[HSE06] ScCuGa2 (Cmcm, #63), Cu-site Ag, 1 out of 8: DOS within ~0.4 eV of E_F = 0.309 states/eV per atom
[HISS+SOC] ScBi3Se6 (P21/m, #11), (010) surface, 6.0 Å thick film: ionization potential (IP) = 5.78 eV
[PBEsol+DMFT] Zr2Co3Ni3 (Pmmm, #47): largest paramagnetic-state d-shell local moment at long times = 0.474 μB, largest equal-time local magnetic moment of any d shell = 1.464 μB, ratio of the quasiparticle effective mass to the band mass = 1.694
[HSE06] Y2Fe2Ga (P2/m, #10): calculated E_g = 0.00 eV
[LDA] Ca6Pd5 (C2/m), Pt substituting for Pd (site 1 of 3), 1 in 15: DOS within ~0.4 eV of E_F = 0.386 states/eV per atom
[SCAN+rVV10] Tl2VClF5 (I4mm, #107) (remark: doubtful: the cell's symmetry or starting geometry may have kept it from a lower structure): calculated E_g = 0.00 eV
[r²SCAN] Au5Ag6Cu (Immm, #71), neutral Au vacancy (site 2 of 3), 36-atom simulation cell: average displacement of first-nearest-neighbor atoms away from the defect site = -0.041 Å, maximum atomic displacement in the host lattice = 0.066 Å
[r2SCAN+SOC] Zr5S2 (C2/c), (001) surface, 15.9 Å film (remark: doubtful: it includes the strain energy of another functional's geometry): surface energy = 1.68 J/m²
[HSE06] YHf4Ru5 (P4/mmm), (110) surface, 4.6 Å film (remark: doubtful: it includes the strain energy of another functional's geometry): surface energy = 2.34 J/m²
[PBEsol] Sc4ZrCu (P4/mmm, #123), neutral native Cu interstitial, 24-atom simulation cell: DOS within ~0.4 eV of E_F = 1.246 states/eV per atom
[CAM-B3LYP] CdCN2 (R-3m): calculated largest energy gap near the Fermi level = 6.525 eV, calculated HOMO-LUMO energy gap ΔE_HL = 6.525 eV
[PBEsol] Al2V2O7 (C2/c, #15), (001) surface, 4.8 Å thick film (remark: doubtful: the gap is so narrow that the bands may be crossed or inverted): calculated E_g = 0.10 eV
[r²SCAN] CaPdGe2 (Cmcm): DOS within ~0.4 eV of E_F = 0.303 states/eV per atom
[LAK] Cr3Si-type Nb3Pt, Pt-site Ru, 12.5% Ru-doped: DOS within ~0.4 eV of E_F = 0.934 states/eV per atom
[HSE06] Pt2B, (010) film, about 8 Å thick, with Pd for the outermost Pt: calculated E_g = 0.00 eV
[r²SCAN] TiNbMoCo (F-43m, #216), Co-site Ni, 1 out of 8 (remark: doubtful): net spin magnetic moment per cell = 3.756 μB, largest local spin magnetic moment μ_spin = 1.074 μB
[r²SCAN] TiVFeCo (F-43m, #216), Ti-site Sc, 1 out of 8 (remark: doubtful): energy of substitution = 0.57 eV
[r2SCAN+SOC] NbW4 (C2/m, #12), (100) surface, 13.0 Å thick film (remark: doubtful: it includes the strain energy of another functional's geometry): surface energy = 3.78 J/m²
[HSE06] Ru5Ni3 (P3m1, #156): DOS within ~0.4 eV of E_F = 0.686 states/eV per atom
[TM] Fe3ZnAl4 (P4/mmm, #123), Zn-site Hg, 1 out of 4 (remark: doubtful): DOS within ~0.4 eV of E_F = 0.630 states/eV per atom, spin polarisation near the Fermi level = 4.90 %, net spin magnetic moment per cell = 6.454 μB, largest local spin magnetic moment μ_spin = 2.079 μB
[r²SCAN] Mn3B2 (P4/mbm), (101) surface, 3.8 Å film (remark: doubtful: it includes the strain energy of another functional's geometry): surface energy = 3.09 J/m²
[r²SCAN] In2Ga2B4As5P3 (P1, #1): CBM effective mass = 0.47 m_0
[PBEsol] Co5Ag3 (Imm2, #44): magnetic moment = 1.06 Bohr magnetons per atom
[r2SCAN+rVV10] MgTaNi2 (P4/mmm, #123): volume = 14.7 Å³/atom
[PBEsol] LaScAl2 (Fm-3m, #225), neutral La-on-Al antisite, 64-atom simulation cell: DOS within ~0.4 eV of E_F = 0.560 states/eV per atom
[r²SCAN] BaIrRhCu (R3m), Ru substituting for Ir, 1 in 8: cell length a = 4.363 Å, c-axis lattice parameter = 16.54 Å, average distance from the dopant site to its 6 nearest neighbors = 2.541 Å, volume change per atom = 0.081 %
[PBEsol] Co3AuSn2, (10-10)-oriented film, thickness ≈ 11 Å, indices referred to the ordered cell, Si substituted for the outermost Sn: work function φ = 4.81 eV
[HSE06+D3(BJ)] InBi4Te7 (P-3m1, #164): K_0 = 45 GPa
[HSE06] CdZnSiO4 (Cm, #8): calculated largest energy gap near the Fermi level = 3.066 eV, calculated HOMO-LUMO energy gap ΔE_HL = 3.066 eV
[PBEsol] Co5Pt2 (C2/m): DOS within ~0.2 eV of E_F = 1.010 states/eV per atom, spin polarisation near the Fermi level = -68.01 %, isotropic shear modulus μ (Hill approximation) = 106.0 GPa, Young's modulus (Voigt–Reuss–Hill average) = 278.4 GPa, largest local spin magnetic moment μ_spin = 1.766 μB, Poisson's ratio from the Hill-averaged bulk and shear moduli = 0.313
[r2SCAN+D3(BJ)] WMoS3Se (Pmc21, #26), two-dimensional (2D) nanosheet, thickness 1 layer (remark: doubtful): E_vac − E_CBM = 4.27 eV
[WC] VCdI4, neutral Cd vacancy in a sheet, 36-atom supercell, referenced to the pure elements (remark: doubtful: it includes the strain energy of another functional's geometry): formation energy = 0.99 eV